{"compound": "Cs2LiInCl6", "space_group": "P-3m1", "system": "+1.5% uniaxial strain along [1-100], other dimensions held", "method": "r2SCAN+D3(BJ)-ATM", "energy relative to the unstrained cell [meV/atom]": 0.616, "uniaxial stress, positive in tension [GPa]": 0.455}
{"compound": "ordered Ba₀.₅Sr₀.₅In", "space_group": "P4/mmm, #123", "method": "PBEsol", "remark": "without LO-TO splitting", "highest zone-center phonon frequency [cm-1]": 114}
{"compound": "PtCu3Al4", "space_group": "P4/mmm", "method": "r²SCAN", "volume [Å³/atom]": 13}
{"compound": "YFI2", "space_group": "P63/mmc", "system": "-1.5% biaxial strain in the (11-20) plane", "method": "DD-RSH-CAM", "theoretical smallest direct gap [eV]": 4.343}
{"compound": "FrIrF₆", "space_group": "R3̄, #148", "method": "r²SCAN", "density [g/cm³]": 5.931, "mean distance to the nearest neighbour [Å]": 2.052, "lattice constant c [Å]": 8.083, "mean distance from the Ir site to its 6 nearest neighbours [Å]": 1.891}
{"compound": "ordered Mg₀.₂Hg₀.₈Se₀.₈Te₀.₂", "space_group": "I4̄m2, #119", "method": "HISS", "theoretical smallest direct gap [eV]": 0.556, "hole mass (harmonic mean over directions) [m_e]": 0.153}
{"compound": "ordered In₀.₂₅Ga₀.₅Al₀.₂₅P", "space_group": "I4̄, #82", "method": "HSE06", "theoretical smallest direct gap [eV]": 2.368}
{"compound": "Sn₂SiS₂Se₄", "space_group": "P3m1, #156", "method": "HSE06+D3(BJ)", "volume [Å³/atom]": 22}
{"compound": "SnAu2Sb", "space_group": "Pm", "method": "HSE06", "density of states within about 0.2 eV of the Fermi level [states/eV per atom]": 0.352, "mean Fermi velocity [10⁵ m/s]": 12.13}
{"compound": "Ga₂Al₂BAs₅", "space_group": "R3m, #160", "system": "+1.5% biaxial strain in the (10-10) plane, other dimensions held", "method": "HSE06", "theoretical smallest direct gap [eV]": 0.726, "energy relative to the unstrained cell [meV/atom]": 5.809, "mean in-plane stress, positive in tension [GPa]": 2.845}
{"compound": "Zr₅Al", "space_group": "Cmmm, #65", "method": "EAM (force field)", "elastic Debye temperature [K]": 238.8}
{"compound": "BaSiO3", "space_group": "R-3m", "system": "-1.2% biaxial strain in the (11-20) plane", "method": "PBEsol", "remark": "without LO-TO splitting", "highest zone-center phonon frequency [cm-1]": 814}
{"compound": "Hf3RuCN3", "space_group": "Pm-3m", "method": "MACE-MPA-0 (machine-learned potential)", "remark": "without LO-TO splitting", "highest zone-center phonon frequency [cm-1]": 432}
{"compound": "WAl", "space_group": "P-6m2", "method": "PBEsol", "density of states within about 0.2 eV of the Fermi level [states/eV per atom]": 0.603, "mean Fermi velocity [10⁵ m/s]": 6.425, "shear modulus (Hill average) [GPa]": 47.04, "Young's modulus (Hill average) [GPa]": 131.4, "elastic constant C11 [GPa]": 275.5, "elastic constant C12 [GPa]": 258.2}
{"compound": "RuCoPbO₆", "space_group": "P312, #149", "system": "at 8 GPa", "method": "PBEsol", "remark": "doubtful", "lowest optical phonon at the zone centre (negative if imaginary) [cm⁻¹]": 51.96}
{"compound": "YVSe₄", "space_group": "I4₁/a, #88", "method": "HLE17", "mean electron effective mass [m_e]": 1.62}
{"compound": "Li₄SrN₂", "space_group": "I4₁/amd, #141", "method": "PBEsol", "elastic Debye temperature [K]": 482.4}
{"compound": "Rh₃Mg₂In", "space_group": "P4/mmm, #123", "method": "r²SCAN", "resistivity from phonons at 300 K (in the basal plane) [μΩ cm]": 4.392, "resistivity from phonons at 300 K (along c) [μΩ cm]": 5.457, "electron-phonon coupling constant λ": 0.144, "electrons' mean free path at 300 K [nm]": 23.30}
{"compound": "Zr₂Al", "space_group": "I4/mcm, #140", "method": "HISS+SOC", "density of states within about 0.2 eV of the Fermi level [states/eV per atom]": 0.756}
{"compound": "ordered Ni₂Ge₀.₅Si₀.₅", "space_group": "P4mm, #99", "method": "vdW-DF3-opt2", "volume [Å³/atom]": 12}
{"compound": "ordered PdNi₂Zn₀.₅Cd₂.₅", "space_group": "I4/mmm, #139", "system": "at 3 GPa", "method": "r²SCAN", "lattice constant a [Å]": 4.166, "lattice constant c [Å]": 20.19, "density [g/cm³]": 10.19, "mean distance to the nearest neighbour [Å]": 2.638, "shortest distance from Cd to its first shell of neighbours [Å]": 2.555, "longest distance from Cd to its first shell of neighbours [Å]": 3.181}
{"compound": "ScGe2NbO6", "space_group": "Amm2", "method": "PET-OMAD-S (machine-learned potential)", "remark": "without LO-TO splitting", "highest zone-center phonon frequency [cm-1]": 729}
{"compound": "CuAu₂AsTe₄", "space_group": "I4̄2m, #121", "method": "MACE-MPA-0 (machine-learned potential)", "elastic constant C44 [GPa]": 7.59, "Poisson's ratio (Hill average)": 0.447, "longitudinal speed of sound in a polycrystal [km/s]": 2.597, "transverse speed of sound in a polycrystal [km/s]": 0.806, "elastic Debye temperature [K]": 87.60}
{"compound": "Ba4AgAu3As2P2", "space_group": "Imm2", "method": "PET-OMat-S (machine-learned potential)", "volume [Å³/atom]": 27}
{"compound": "SnSi₂", "space_group": "Imm2, #44", "method": "PBEsol", "remark": "without LO-TO splitting", "highest zone-center phonon frequency [cm-1]": 464}
{"compound": "TiCuRhGa", "space_group": "F4̄3m, #216", "method": "PET-OMAD-S (machine-learned potential)", "elastic constant C44 [GPa]": 74.47, "Poisson's ratio (Hill average)": 0.414}
{"compound": "Ti₃Pt", "space_group": "Pm3̄n, #223", "method": "r²SCAN", "lattice constant a [Å]": 5.022, "density [g/cm³]": 8.880, "mean distance to the nearest neighbour [Å]": 2.585, "mean distance from Pt to its 12 nearest neighbours [Å]": 2.807, "measured": "a = 5.033 Å (A15)"}
{"compound": "ordered Ca₃Mg₀.₅Cd₁.₅Ga", "space_group": "I4mm, #107", "method": "PBEsol", "lowest optical phonon at the zone centre (negative if imaginary) [cm⁻¹]": 47.31}
{"compound": "Mg3ZnCd", "space_group": "Imm2", "method": "PET-OMat-S (machine-learned potential)", "volume [Å³/atom]": 21}
{"compound": "AuAl", "space_group": "Pm3̄m, #221", "system": "on the lattice of PdAl", "method": "LDA", "remark": "without LO-TO splitting", "highest zone-center phonon frequency [cm-1]": 247}
{"compound": "BeAlSiP₃", "space_group": "Cc, #9", "method": "PBEsol", "volume [Å³/atom]": 18}
{"compound": "chalcopyrite cadmium germanium arsenide", "method": "vdW-DF3-opt1", "volume [Å³/atom]": 25}